DFT results

zinc-blende ZnS(110), with one H2S for each top Zn, a third of them split into SH and H, etch step *Zn + *SH + HBr(g) → *Zn-Br + H2S(g) (HBr turning SH into H2S), in-plane supercell area: 1.22 nm2 | RPBE//r2SCAN+rVV10 (remark: not checked against measurements; includes a rearrangement after desorption; the product is barely a minimum; the reference surface relaxed to a lower form) | reaction energy of the product desorption step: -0.97 eV
otherwise H-passivated Ge(001)-2×1 surface, reaction GeH3* + H* → GeH2* + H2(g) (elimination from an adsorbed fragment; the group's H leaves with the other site's H) at neighbouring atoms of two dimers in one row (Ge-GeH3 and Ge-H), 2.56 nm² simulation cell | RPBE//r2SCAN+rVV10 (remark: not checked against measurements; includes a rearrangement after desorption) | E_des (product): -1.26 eV
α-quartz SiO2(0001) with 9.7 geminal silanols per nm², etch step (*O)SiF3 + COF2(g) → *OCOF + SiF4(g) (COF2 breaking the last Si-O back bond; once the site has reacted with 1 HF), 1.44 nm² cell | HSE06-D3(BJ)//r2SCAN+rVV10 with a ωB97M-V cluster correction (remark: not checked against measurements; includes a rearrangement after desorption) | energy required to desorb the volatile reaction product: -0.25 eV
hydroxylated tetragonal SrTiO3(001), SrO-ended, with 3.3 OH that bridge two Sr and 3.3 lattice OH per nm², etch step *Sr + *OH + HF(g) → *Sr-F + H2O(g) (HF turning OH into H2O, with its F going to Sr), in-plane supercell area: 1.21 nm2 | r2SCAN+rVV10 (remark: not checked against measurements; a better way to the gas may need less; the surface is metastable, as it has a lower form) | reaction energy of the product desorption step: 1.37 eV
rebonded SB step model of otherwise clean Si(001)-(2 × 1), reaction CH3* + H* → CH4(g) (recombinative desorption) at two neighbouring rebonded atoms at a step's foot (Si-CH3 and Si-H), 4.73 nm² simulation cell | rev-vdW-DF2//r2SCAN+rVV10 (remark: not checked against measurements; other bonds change too; the steps were kept buckled, though a level form with spins is lower in some methods) | E_des (product): 0.17 eV
(0001)-oriented AlN whose top aluminum layer is 75% NH2-capped and 25% NH3-capped, etch step *Al + *NH2 + HCl(g) → *Al-Cl + NH3(g) (HCl turning NH2 into NH3), lateral cell size: 1.00 nm² | RPBE//r2SCAN+rVV10 (remark: not checked against measurements; a better way to the gas may need less; other bonds change too; the polar slab has an unscreened field) | energy required to desorb the volatile reaction product: 1.02 eV
NH2/NH-terminated a-Si3N4 (4.3 NH2 nm⁻², 4.3 NH nm⁻²), etch step (*N)2SiF2 + HF(g) + H2O(g) → (*N)SiF3 + *NH + H2O(g) (HF breaking the Si-N back bond, with H2O as the proton's relay; once the site has reacted with 1 HF), Si site with initial bond lengths Si-F 1.59, 1.61 Å and Si-N 1.73, 1.75 Å, breaking the 1.73 Å bond, 1.16 nm² cell | HSE06-D3(BJ)//r2SCAN+rVV10 (remark: not checked against measurements; a better way to the gas may need less; its edge-sharing tetrahedra may be unusually reactive; one patch of a glass that a learned potential made; one site of one small amorphous model; the surface is metastable, as it has a lower form) | energy required to desorb the volatile reaction product: 0.53 eV
OH-covered a-InGaZnO4 with 6.9 OH nm⁻², reaction O-H* + O-W(NtBu)2(NMe2)* → (O)2W(NtBu)2* + HNMe2 (later ligand exchange; following O-H* + W(NtBu)2(NMe2)2 → O-W(NtBu)2(NMe2)* + HNMe2; the grafted W is bonded to one O and one OH of the surface), 1.16 nm² simulation cell | RPBE//r2SCAN+rVV10 (remark: not checked against measurements; includes a rearrangement after desorption; one patch of a glass that a learned potential made) | E_des (product): -1.27 eV
H-covered Si(001)-2×1 with unrebonded SB steps, reaction H* + H* → H2(g) (recombinative desorption) at two neighbouring atoms of a step's edge (Ge-H and Ge-H), 4.73 nm² cell | RPBE//r2SCAN+rVV10 (remark: not checked against measurements; a state with two lone dangling bonds may have a lower, spin-polarized form; includes a rearrangement after desorption; its electronic state is in doubt) | E_des (product): -0.13 eV
F-terminated rutile TiO2(110) with terminal and bridging fluorine densities of 5.2 and 5.2 nm⁻², respectively, etch step *TiF2 + *O + HF(g) + HF(g) → *TiF2-F + *O-H + HF(g) (HF splitting its H-F bond over TiF2 and O, with a second HF as the proton's relay), site with one Ti initially coordinated to four O (1.86, 1.90, 1.90, 2.02 Å) and two F (1.97, 1.97 Å), 1.15 nm² surface cell | r2SCAN+rVV10 (remark: not checked against measurements; a better way to the gas may need less; sensitive to the slab's thickness; the surface is metastable, as it has a lower form) | reaction energy of the product desorption step: 0.42 eV
Mo(110) with 3.6 Cl per nm² on its terrace, etch step *MoCl4 + *Cl → MoCl5(g) (the Mo is an adatom, and takes Cl from the terrace), 1.12 nm² cell | r2SCAN+rVV10 (remark: not checked against measurements; a structure isn't fully relaxed; its electronic state is in doubt; the open-shell product is less sure) | product desorption energy from the most stable adsorption geometry found: 6.75 eV
(0001)-oriented GaN with an otherwise H-terminated surface and one Mg in place of the nearest top atom of the same kind that is not bound to the reacting site, reaction CH3* + H* → CH4(g) (recombinative desorption) at two neighbouring top atoms (Ga-CH3 and Ga-H), three-quarters of the surface atoms H-terminated, A = 1.05 nm² per cell | rev-vdW-DF2//r2SCAN+rVV10 (remark: not checked against measurements; the surface rearranged as it relaxed) | E_des (product): 0.22 eV
hydroxylated monoclinic HfO2(-111), with 2.3 terminal OH and 2.3 bridging OH per nm², reaction O-H* + O-MoO2Cl* → (O)2MoO2* + HCl (later ligand exchange; following O-H* + MoO2Cl2 → O-MoO2Cl* + HCl; the grafted Mo is bonded to two O of the surface), 1.31 nm² cell | RPBE//r2SCAN+rVV10 (remark: not checked against measurements; includes a rearrangement after desorption) | E_des (product): -1.36 eV
H-covered 2×2 InP(001) surface, reaction Ga(C2H5)3(g) + H* → Ga(C2H5)2* + C2H6(g) (exchange with a surface group; the molecule's C atom bonds to the surface group's H atom, and the rest of the molecule stays on the surface) at a surface P atom, one H atom per surface dimer, 1.39 nm² supercell | rev-vdW-DF2//r2SCAN+rVV10 (remark: not checked against measurements; includes a rearrangement after desorption) | E_des (product): -0.14 eV
(110) surface of tungsten carrying 0.9 F per nm² on the terrace, etch step *W + *F → WF(g) (the W is an adatom, and takes F from the terrace), in-plane supercell area: 1.13 nm2 | rev-vdW-DF2//r2SCAN+rVV10 (remark: not checked against measurements; a structure isn't fully relaxed; the open-shell product is less sure) | reaction energy of the product desorption step: 6.74 eV
(110) surface of tantalum carrying 0.8 Cl per nm² on the terrace, etch step *TaCl3 + *Cl → TaCl4(g) (the Ta is an adatom, and takes Cl from the terrace), in-plane supercell area: 1.23 nm2 | r2SCAN+rVV10 (remark: not checked against measurements; its electronic state is in doubt; the open-shell product is less sure) | reaction energy of the product desorption step: 5.10 eV
(0001) surface of titanium carrying 5.1 Cl per nm² on the terrace, etch step *TiCl2 + *Cl → TiCl3(g) (the Ti is an adatom, and takes Cl from the terrace), in-plane supercell area: 1.19 nm2 | r2SCAN+rVV10 (remark: not checked against measurements; r2SCAN+rVV10's magnetism here may be an artefact; the open-shell product is less sure; the product is barely a minimum) | reaction energy of the product desorption step: 4.67 eV
(0001) surface of ruthenium carrying 4.0 Cl per nm² on the terrace, etch step *RuO + *Cl → RuOCl(g) (the Ru is an adatom, and takes Cl from the terrace), in-plane supercell area: 1.01 nm2 | RPBE//r2SCAN+rVV10 (remark: not checked against measurements; a structure isn't fully relaxed; the open-shell product is less sure; the product is barely a minimum) | reaction energy of the product desorption step: 3.39 eV
hydroxyl-covered α-Al2O3(0001) surface bearing 15.3 bridging OH groups nm⁻², reaction O-H* + Hf(NEt2)4 → O-Hf(NEt2)3* + HNEt2 (first ligand exchange), 1.37 nm² simulation cell | rev-vdW-DF2//r2SCAN+rVV10 (remark: not checked against measurements; includes a rearrangement after desorption; other bonds change too) | E_des (product): -1.08 eV